First-principles data

At the PET-OMat-S+D3(BJ) (machine-learned potential) level, Li$_{3}$WO$_{3}$F$_{3}$ (space group R3, no. 146) shows a bulk modulus B$_{0}$ of 66 GPa. At the EAM (force field) level, TiCu2Al (space group Fm-3m) (+2% biaxial strain in the (110) plane, other dimensions held) (remark: without LO-TO splitting) shows a highest-frequency Γ mode without LO–TO splitting of 234 cm^-1. At the rVV10 level, ZrSnSe$_{2}$Te$_{2}$ (space group P3m1, no. 156) shows a lowest zone-center optical phonon frequency (negative if imaginary) of 19.96 cm^-1. According to PBEsol, MgCdZn$_{2}$O$_{4}$ (space group I$\bar{4}$m2, no. 119) (+3% equibiaxial strain in (001)) has a total energy per atom referenced to zero strain of 10.43 meV/atom and a mean in-plane normal stress in the tension-positive convention of 5.319 GPa. According to AM05, RbLiMoO$_{4}$ (space group I$\bar{4}$, no. 82) (remark: doubtful) has a directional harmonic mean hole mass ⟨1/m$_{h}$*⟩⁻¹ of 4.975 m0. At the PBEsol level, PtNiCuAl3 (space group P3m1) (-1.2% uniaxial strain along [1-100]) shows a resistivity ρ at 300 K of 10.1 μΩ cm. According to r2SCAN, RbBiIn$_{2}$I$_{6}$ (space group R3, no. 146) has a c$_{44}$ of 4.43 GPa. At the MACE-MPA-0 (machine-learned potential) level, HgZnSeS (space group Cc) (-1.2% uniaxial strain along [010]) shows a total energy per atom referenced to zero strain of 0.588 meV/atom and a uniaxial stress (tension positive) of -0.626 GPa. At the r2SCAN level, Mg$_{3}$BN$_{3}$ (space group P4/mmm, no. 123) (at 16 GPa) shows a ΔV/V$_{0}$ of -9.778 %. According to LDA, PtCu$_{2}$Al (space group I$\bar{4}$m2, no. 119) (in the unit cell of PtNi$_{2}$Al) has a mean density of states in a window of roughly ±0.2 eV centred on E$_{F}$ of 0.340 states/eV per atom and an average band velocity magnitude at E$_{F}$ of 7.930 10⁵ m/s. At the SevenNet-l3i5 (machine-learned potential) level, NiAu$_{4}$Ag (space group P4/mmm, no. 123) shows a volume per atom of 16.9 Å³ per atom. According to HSE06, BeIn$_{2}$SnAs$_{2}$P$_{2}$ (space group C2, no. 5) (at 2 GPa) has a volume per atom of 23.2 Å³ per atom.